Calculated properties

We ran r²SCAN+rVV10 on (H3O)Ru3O6(SO4)2 (space group R3m) and found that its energy gain of the lowest magnetic state found (collinear or noncollinear) over the trial's own order is 0.0 meV per magnetic atom, its noncollinear stabilization energy with the crystal structure held fixed is 6.7 meV per magnetic atom, its energy gain of noncollinear order over the lowest collinear state is 0.0 meV per magnetic atom, its noncoplanar stabilization energy relative to the most stable coplanar or collinear spin configuration is 0.0 meV per magnetic atom, its energy of the FM state above the lowest magnetic order (collinear or noncollinear) is 65 meV per magnetic atom and its magnetisation with non-collinear order allowed is 0.06 T.

When Fe4GeO8 (space group R3m) is calculated with r²SCAN+U, the energy gain of the lowest magnetic state found (collinear or noncollinear) over the trial's own order is 17.9 meV per magnetic atom, the noncollinear stabilization energy with the crystal structure held fixed is 22.0 meV per magnetic atom, the ∠(S_i, S_j) for the closest spins that are neither parallel nor antiparallel is 121 °, the energy gain of noncollinear order over the lowest collinear state is 17.9 meV per magnetic atom, the noncoplanar stabilization energy relative to the most stable coplanar or collinear spin configuration is 0.0 meV per magnetic atom and the energy of the FM state above the lowest magnetic order (collinear or noncollinear) is 209 meV per magnetic atom.

We ran r²SCAN on In2Tc2O7 (space group Fd-3m) and found that its energy gain of the lowest magnetic state found (collinear or noncollinear) over the trial's own order is 0.0 meV per magnetic atom, its noncollinear stabilization energy with the crystal structure held fixed is 0.0 meV per magnetic atom, its energy gain of noncollinear order over the lowest collinear state is 0.0 meV per magnetic atom, its noncoplanar stabilization energy relative to the most stable coplanar or collinear spin configuration is 0.0 meV per magnetic atom, its energy of the FM state above the lowest magnetic order (collinear or noncollinear) is 17 meV per magnetic atom and its magnetisation with non-collinear order allowed is 0.00 T.

We ran r²SCAN on Mg2Fe2O5 (space group P-3m1) and found that its energy gain of the lowest magnetic state found (collinear or noncollinear) over the trial's own order is 27.0 meV per magnetic atom, its noncollinear stabilization energy with the crystal structure held fixed is 34.0 meV per magnetic atom, its ∠(S_i, S_j) for the closest spins that are neither parallel nor antiparallel is 120 °, its energy gain of noncollinear order over the lowest collinear state is 27.0 meV per magnetic atom, its noncoplanar stabilization energy relative to the most stable coplanar or collinear spin configuration is 0.0 meV per magnetic atom and its energy of the FM state above the lowest magnetic order (collinear or noncollinear) is 324 meV per magnetic atom.

We ran r²SCAN+U on Fe3TiO6 (space group Cm) and found that its energy gain of the lowest magnetic state found (collinear or noncollinear) over the trial's own order is 10.3 meV per magnetic atom, its noncollinear stabilization energy with the crystal structure held fixed is 7.3 meV per magnetic atom, its ∠(S_i, S_j) for the closest spins that are neither parallel nor antiparallel is 127 °, its energy gain of noncollinear order over the lowest collinear state is 10.3 meV per magnetic atom, its noncoplanar stabilization energy relative to the most stable coplanar or collinear spin configuration is 0.0 meV per magnetic atom and its energy of the FM state above the lowest magnetic order (collinear or noncollinear) is 195 meV per magnetic atom.

When Ag3Fe3Sc2O3F12 (space group R32) is calculated with r²SCAN, the energy gain of the lowest magnetic state found (collinear or noncollinear) over the trial's own order is 13.8 meV per magnetic atom, the noncollinear stabilization energy with the crystal structure held fixed is 22.5 meV per magnetic atom, the ∠(S_i, S_j) for the closest spins that are neither parallel nor antiparallel is 120 °, the energy gain of noncollinear order over the lowest collinear state is 13.8 meV per magnetic atom, the noncoplanar stabilization energy relative to the most stable coplanar or collinear spin configuration is 0.0 meV per magnetic atom and the energy of the FM state above the lowest magnetic order (collinear or noncollinear) is 283 meV per magnetic atom.

When Cu2FeSc3O7 (space group R3m) is calculated with r²SCAN+U, the energy gain of the lowest magnetic state found (collinear or noncollinear) over the trial's own order is 18.5 meV per magnetic atom, the noncollinear stabilization energy with the crystal structure held fixed is 21.8 meV per magnetic atom, the ∠(S_i, S_j) for the closest spins that are neither parallel nor antiparallel is 120 °, the energy gain of noncollinear order over the lowest collinear state is 16.8 meV per magnetic atom, the noncoplanar stabilization energy relative to the most stable coplanar or collinear spin configuration is 0.0 meV per magnetic atom and the energy of the FM state above the lowest magnetic order (collinear or noncollinear) is 260 meV per magnetic atom.

When Y2Cu2O5 (space group Pnma) is calculated with r²SCAN+U, the energy gain of the lowest magnetic state found (collinear or noncollinear) over the trial's own order is 0.0 meV per magnetic atom, the noncollinear stabilization energy with the crystal structure held fixed is 0.0 meV per magnetic atom, the energy gain of noncollinear order over the lowest collinear state is 0.0 meV per magnetic atom, the noncoplanar stabilization energy relative to the most stable coplanar or collinear spin configuration is 0.0 meV per magnetic atom, the energy of the FM state above the lowest magnetic order (collinear or noncollinear) is 42 meV per magnetic atom and the magnetisation with non-collinear order allowed is 0.00 T.

When MnRh2O5H (space group P-6m2) is calculated with r²SCAN+rVV10, the energy gain of the lowest magnetic state found (collinear or noncollinear) over the trial's own order is 18.2 meV per magnetic atom, the noncollinear stabilization energy with the crystal structure held fixed is 24.4 meV per magnetic atom, the ∠(S_i, S_j) for the closest spins that are neither parallel nor antiparallel is 120 °, the energy gain of noncollinear order over the lowest collinear state is 18.2 meV per magnetic atom, the noncoplanar stabilization energy relative to the most stable coplanar or collinear spin configuration is 0.0 meV per magnetic atom and the magnetisation with non-collinear order allowed is 0.00 T.

When Ca3Fe2(SeO3)6 (space group R-3c) is calculated with r²SCAN+U, the energy gain of the lowest magnetic state found (collinear or noncollinear) over the trial's own order is 0.0 meV per magnetic atom, the noncollinear stabilization energy with the crystal structure held fixed is 0.0 meV per magnetic atom, the energy gain of noncollinear order over the lowest collinear state is 0.0 meV per magnetic atom, the noncoplanar stabilization energy relative to the most stable coplanar or collinear spin configuration is 0.0 meV per magnetic atom, the energy of the FM state above the lowest magnetic order (collinear or noncollinear) is 3 meV per magnetic atom and the magnetisation with non-collinear order allowed is 0.00 T.

When Fe4Mo2O9 (space group P-1) is calculated with r²SCAN+U, the energy gain of the lowest magnetic state found (collinear or noncollinear) over the trial's own order is 10.0 meV per magnetic atom, the noncollinear stabilization energy with the crystal structure held fixed is 6.9 meV per magnetic atom, the energy gain of noncollinear order over the lowest collinear state is 10.0 meV per magnetic atom and the energy of the FM state above the lowest magnetic order (collinear or noncollinear) is 263 meV per magnetic atom.

When Fe3CrC2O4F12 (space group Cm) is calculated with r²SCAN+rVV10, the energy gain of the lowest magnetic state found (collinear or noncollinear) over the trial's own order is 4.4 meV per magnetic atom, the noncollinear stabilization energy with the crystal structure held fixed is 4.4 meV per magnetic atom, the ∠(S_i, S_j) for the closest spins that are neither parallel nor antiparallel is 70 °, the energy gain of noncollinear order over the lowest collinear state is 3.7 meV per magnetic atom, the noncoplanar stabilization energy relative to the most stable coplanar or collinear spin configuration is 0.0 meV per magnetic atom and the energy of the FM state above the lowest magnetic order (collinear or noncollinear) is 80 meV per magnetic atom.